Calculated properties

Q: What does HSE06 give for a neutral Al-on-Ni antisite in Ti2NiAl [I4/mmm] (32-atom cell, from the pure elements) (remark: doubtful: it includes the strain energy of another functional's geometry)?
A: The ΔEf is 0.8 eV.

Task: estimate the MS-PBEl result for a neutral Lu-site vacancy in RuLuNaH₆ [F-43m, no. 216] (relative to the pure elements, supercell of 36 atoms).
Answer: ΔEf 8.4 eV